Computed values

amorphous Al2O3 with 7.2 OH per nm², reaction RuCp2 → Ru(C5H5)* + C5H5* (RuCp2 = bis(cyclopentadienyl)ruthenium), 1.11 nm² cell by HSE06-D3(BJ)//r²SCAN+rVV10 (remark: r2SCAN+rVV10 missed its lab check on barriers; a higher saddle may lie on the way; one patch of a glass that a learned potential made; the saddle covers only part of the step; the saddle may be that of another motion; the slab has a lower form) → energy barrier with respect to the adsorbed state 3.50 eV, TS energy relative to separated reactants 2.51 eV
O site occupied by C in a stack of amorphous Al2O3 between two TiN(001) contacts with an extra 5.2 O per nm², 2.0 angstrom from the electrode's outer atomic plane at interface no. 1, bonding partners 2 Al and 1 Ti, 8.6×10¹³ per square centimetre by DFT-r2SCAN (remark: one site in one model; another form of the defect shifts it differently; only its sign was checked against measurements) → electron injection barrier shift (positive = EWF increase) 0.00 eV
gaseous CoFCl2, name: dichlorofluorocobalt by binary-encounter-Bethe (BEB) theory on Hartree-Fock orbitals with an ωB97M-V threshold (remark: not checked against measurements; Hartree-Fock's electronic state may differ from DFT's) → electron-impact ionization rate constant (Maxwellian EEDF, Te = 2 eV) 7.9e-17 m³/s, electron-impact ionization rate constant (Maxwellian EEDF, Te = 3 eV) 9.6e-16 m³/s, electron-impact ionization rate constant (Maxwellian EEDF, Te = 5 eV) 8.4e-15 m³/s, electron-impact ionization rate constant (Maxwellian EEDF, Te = 10 eV) 5.3e-14 m³/s
the gas-phase dissociative electron attachment e⁻ + Ru(allyl)Cl(CO)2 → Ru(allyl)(CO)2⁻ + Cl by ωB97M-V//ωB97X-D3(BJ) (remark: not checked against measurements) → thermochemical threshold Eth(0 K) 1.54 eV
Si (silicon), pair made of a H interstitial defect and S on a lattice site, net magnetization 0 μB (q = +1), 1 μB (q = 0) by DFT-HSE06 (remark: depends on the cell's size; such values missed their lab check) → full width at half maximum of the emission band at 0 K for hole capture at charge 0 0.07 eV
near-interface Si dangling bond (back bonds: 2 Si, 1 O) in HfO2 on Si(001), 0.4 Å into the Si from interface 1, the upper (001) face of Si against HfO2, total charge 0, reaction: Si• + HF → Si-F + H by HISS + transition-state theory with a kT/h prefactor (remark: one path at one site in one model; the released atom ends up bonded, not free; an end point may not be fully relaxed; more than one step, with one saddle converged; not checked against measurements) → base-10 logarithm of the reverse rate constant (s⁻¹) including zero-point energy at 125 °C -4.0, base-10 logarithm of the reverse rate constant (s⁻¹) including zero-point energy at 400 °C 3.2
hydroxyl-covered wurtzite-type ZnO(0001) bearing 5.6 bridge-bonded OH groups per square nanometer, surface Zn atom (bonded to 4 O, and to O of the adsorbate; 1.1 Å below the adsorbate-free surface's top heavy atom) beside the adsorbed product of the step OH* + CF3COOH → O2CCF3* + H2O, adsorption density 0.92 nm⁻² by r²SCAN+rVV10 (remark: the slab has an unscreened polarization field; the product may have lower forms) → shortest Zn–O bond length 1.97 Å, Zn-O bond length (max) 2.25 Å, r(Zn_surf–O_ads) 2.14 Å
Ta2O5 in non-crystalline form, one Ar atom, deepest energy well in a single cell, centered 3.22 Å from the closest atom of the undisturbed matrix, with a closest contact of 3.23 Å between Ar and O by r²SCAN on r²SCAN+rVV10 geometries (remark: not checked against measurements; a learned potential made the glass) → gas insertion energy E_ins (w.r.t. the free gas, negative for binding) -0.07 eV
the reaction Ru(cod)* → Ru* + cod* on Ru(0001), cod: 1,5-cyclooctadiene by harmonic transition-state theory on rev-vdW-DF2 (remark: this method missed its lab check on barriers; DFT didn't follow the whole path) → log10 of the rate constant of the forward reaction in s⁻¹ at 200 °C -1.8, log10 of the rate constant of the forward reaction in s⁻¹ at 300 °C 0.7, log10 of the rate constant of the forward reaction in s⁻¹ at 400 °C 2.5, log10 of the reverse rate coefficient in s⁻¹ per surface site at 300 °C, for unit coverages of the reacting species -0.3
O vacancy near the amorphous SiO2/amorphous InGaZnO4 interface, 5.4 Å deep in the a-InGaZnO4 layer measured from interface 1, bonded to 2 Ga, 1 In and 1 Zn by DFT-HSE06 (remark: one site in one model; one charge is only metastable; the glass itself may hold the carrier; not converged with the cell's size; a lower structure may be missing; this method missed its lab check; includes rebonding) → configuration coordinate displacement ΔQ for the +2/0 transition 28.3 amu^½ Å
amorphous indium gallium oxide with an atomic In:Ga ratio of 1:1, In atom (neighbours O at 2.05, 2.10, 2.17, 2.17 and 2.26 Å; nearest metal Ga at 3.27 Å; 2.71 Å from the defect) at interstitial H (charge +1; as a hydroxyl; nearest metals In at 2.7 Å, In at 2.7 Å, In at 2.9 Å, Ga at 2.9 Å and In at 3.0 Å) by DFT-r2SCAN (remark: not checked against measurements; a learned potential made the glass; without the cell's charged background, about 0.2 eV higher per unit of positive charge; with the core hole its sign may differ) → In 1s XPS binding energy shift (initial-state approximation) referenced to the mean of all In sites in the defect-free film 0.41 eV, initial-state In 1s core-level binding energy shift relative to the same atom in the defect-free structure 0.31 eV
RuSi (ruthenium monosilicide) (space group Pm-3m), Cl interstitial defect, lowest-energy site, Cl coordinated by 2 Si and 4 Ru by DFT-r2SCAN → closest Cl-Si contact 2.11 Å, closest Cl-Ru contact 2.39 Å, separation of the chlorine atom from the closest ideal Cl-neighboring silicon lattice site 1.46 Å
α-quartz SiO2 (space group P3221), vacancy of O next to a vacancy of Si, net spin 0 μB at charge 0 and 1 μB at charge -1, in a metastable form at charge -1 by DD-r²SCAN → (0/1-) charge transition level above the VBM 5.33 eV, (0/1-) charge transition level below the CBM 5.25 eV
a free-standing (100) film of 6 cation layers cut from polar orthorhombic (Pca21) ZrO2, polar axis c, 1×2 cell, bare, doped with 1 Al for Zr and 1 interstitial H per 51 Å² cell, dopants in the second cation layer by PBEsol on r²SCAN+rVV10 geometries (remark: not checked against measurements; the doped film is only metastable) → Al solution energy with α-Al2O3 and H2O as reactants and monoclinic ZrO2 as product 0.192 eV per Al, doping-induced change in the vacuum level difference (dopant-side surface minus opposite surface) -0.30 eV
Al3Ir (space group P6_3/mmc), r2SCAN-relaxed structure by DFT-PBEsol → product of bulk resistivity and electron mean free path for current along a, with constant mean free path 30.3 ×10⁻¹⁶ Ω m², resistivity–mean free path product for transport along c, constant-λ approximation 16.6 ×10⁻¹⁶ Ω m², ρ0λ from the directionally averaged conductivity in the constant-mean-free-path approximation 23.8 ×10⁻¹⁶ Ω m²
bare Cu(111) slab, hexanethiol adsorbed, 0.88 nm² surface unit cell by transition-state theory on r²SCAN+rVV10 (remark: crowded by its periodic images) → Arrhenius activation energy Ea,des for desorption of the intact molecule, T = 250 °C 1.33 eV, log10 of the pre-exponential factor for molecular desorption in s⁻¹ at 250 °C 18.1, log10[k_des,mol (s⁻¹)] at 150 °C 2.3, log10[k_des,mol (s⁻¹)] at 250 °C 5.3, log10[k_des,mol (s⁻¹)] at 350 °C 7.4, log10[k_des,mol (s⁻¹)] at 450 °C 8.8
Nb/1T-PtS2 monolayer with one upper-face S monovacancy (one Nb atom, no substrate) by r²SCAN+rVV10 (remark: this method missed its lab check) → energy at the top of the pass-through barrier, relative to the atom far from the sheet -4.79 eV, E_f of the penetration transition state (μ_Nb = bulk Nb) 1.98 eV
one Rh atom on free-standing monolayer 1H-MoS2 with one Mo vacancy by HSE06+rVV10 on r²SCAN+rVV10 geometries (remark: not checked against measurements; a trap on the path costs more to leave; assumes that the spin changes freely; leaving the opening costs more) → out-of-plane migration barrier through the layer from the landing site 0.14 eV
gaseous ReO3, name: rhenium trioxide by PBE0-D3(BJ)//ωB97X-D3(BJ) (remark: not checked against measurements) → adiabatic IP 10.60 eV, vertical electron affinity 3.18 eV, adiabatic electron affinity (EA_a) 3.39 eV, anion VDE 3.57 eV
gas-phase reaction TiF2(OH)2 → TiF2(OH) + OH by a collision-limit estimate on r²SCAN-D4//PBE0-D3(BJ) (remark: not checked against measurements) → common logarithm of an upper bound on the high-pressure-limit rate constant in s⁻¹ at 200 °C -33.1, common logarithm of an upper bound on the high-pressure-limit rate constant in s⁻¹ at 300 °C -24.3, common logarithm of an upper bound on the high-pressure-limit rate constant in s⁻¹ at 400 °C -18.1
Sb_Al defect 2.2 Å beneath the Al/Rh-terminated (110) surface of RhAl by BEEF-vdW on rescaled rev-vdW-DF2 geometries (remark: the same calculation in rev-vdW-DF2 missed its lab check on pure metals) → substitutional impurity formation energy (μ_Sb set by gaseous SbH3 minus 3/2 H2, μ_Al by bulk solid Al) 0.93 eV, seg. energy (ref. like site at depth 4.3 Å, negative favors this site) -0.49 eV
amorphous gallium zinc oxide with an atomic Ga:Zn ratio of 2:1, O atom (neighbours Ga at 1.88 Å (which has 4 O), Ga at 1.91 Å (3 O), Ga at 1.94 Å (5 O); 2.55 Å from the defect) at an O vacancy (charge +1; the missing O was bonded to 2 Ga and 1 Zn; nearest metals Ga at 1.5 Å, Zn at 2.3 Å, Ga at 2.4 Å, Ga at 3.0 Å and Ga at 3.1 Å) by DFT-r2SCAN (remark: not checked against measurements; a learned potential made the glass; this form is never the stable one in HSE06) → ¹⁷O isotropic hfcc -89.0 MHz, ¹⁷O hyperfine principal value (smallest in magnitude) -76.0 MHz, intermediate-magnitude principal value of the ¹⁷O hyperfine tensor -76.0 MHz, largest-magnitude ¹⁷O A-tensor principal component -114 MHz
freestanding HfO2 membrane with (-111) faces and 6 cation layers, derived from the monoclinic P21/c polymorph, bare, doped with 1 Al for Hf and 1 interstitial H per 44 Å² cell, dopants in the outermost cation layer by r²SCAN+rVV10 (remark: not checked against measurements) → average effective coordination number of Al 4.9, mean Al–ligand bond length 1.875 Å, average Bader charge on the aluminum atoms 2.50 e, minimum Al–H distance 4.10 Å, average change in the vectors between bonded atoms far from any dopant 0.01 Å
gaseous FeI2(CO)4, name: tetracarbonyldiiodoiron by PBE0-D3(BJ)//ωB97X-D3(BJ) (remark: not checked against measurements; probably a little low, as the bonds to iodine come out too short) → vertical electron affinity 1.91 eV, anion VDE 3.46 eV
gas-phase dissociation ZrF4(thf) → ZrF3(thf) + F, thf: tetrahydrofuran by PBE0-D3(BJ)//ωB97X-D3(BJ) (remark: not checked against measurements) → BDE at 0 K 6.61 eV
beta-silicon nitride, Ti replacing Si, charge -2, spin 1, about Cs symmetry, nucleus: Ti with 5 N at 1.96 to 2.67 Å, part of the defect and with the most spin by PBEsol on HSE06 geometries → Voronoi atomic spin population ρ 1.269 electrons
breakup of free GaH2(AsH3)⁺ into the AsH3⁺ fragment ion and its neutral partner GaH2 by ωB97M-V//ωB97X-D3(BJ) (remark: not checked against measurements) → 0 K dissociation energy 4.08 eV
gas-phase dissociative electron attachment e⁻ + GaF3(PMe3) → GaF3⁻ + PMe3 by B2GP-PLYP-D3(BJ)//ωB97X-D3(BJ) (remark: not checked against measurements) → thermochemical threshold Eth(0 K) -0.05 eV
bare Mo(110), C atom (bonded to 3 H and N; one of 9 alike) of intact adsorbed Ta(NMe2)5, coverage 0.89 per nm² by r²SCAN ΔSCF on r²SCAN+rVV10 geometries (remark: its lab check passed, but had no case like this; partly dissociated, with a bond stretched by over 18%; at best metastable, as a reacted form is lower) → C 1s BE (vs. EF, one-point calibration to experiment) 285.50 eV
InGaZnO4 in a low-density amorphous state at 5.53 g/cm³, O atom (bonded to 1 In, 1 Ga and 1 Zn; to 1 In, 1 Ga and 2 Zn without the defect; 2.85 Å from the defect) at an O vacancy holding one H (charge -1; as H on metal; the missing O was bonded to 1 In and 2 Zn; nearest metals Zn at 1.2 Å, In at 1.9 Å, Zn at 2.1 Å, Ga at 3.1 Å and Zn at 3.7 Å) by DFT-r2SCAN (remark: not checked against measurements; a learned potential made the glass; metals trap two of the electrons, and in HSE06 such forms are almost never as stable as charge +1; includes a lasting rearrangement of the glass; without the cell's charged background, about 0.2 eV higher per unit of positive charge; with the core hole its sign may differ) → O 1s XPS binding energy shift (initial-state approximation) referenced to the mean of all O sites in the defect-free film 0.38 eV, initial-state O 1s core-level binding energy shift relative to the same atom in the defect-free structure 0.11 eV
Ni substituted for Ti at the (011) twin boundary in TiSi2 (C54 structure), solute density 3.53 per nm², axis labels chosen so that a < b < c by LAK + Landauer transport (remark: the same calculation in r2SCAN missed its lab check on pure metals' clean boundaries; may not be converged) → solute contribution to the specific grain boundary resistance 1.43 fΩ m², specific resistance 2.25 fΩ m², average electron reflection coefficient 58.0 %, Landauer G/A 0.2584 ×10¹⁵ S/m²
substitutional Hf on one Si site 1.5 Å below the Si-terminated IrSi(011) surface, axes chosen so that b < a < c by rev-vdW-DF2 (remark: this method missed its lab check on pure metals; a whole plane shifted sideways, so it may depend on the slab's size; reference state: a whole plane shifted sideways, so it may depend on the slab's size) → seg. energy (ref. like site at depth 4.5 Å, negative favors this site) 0.17 eV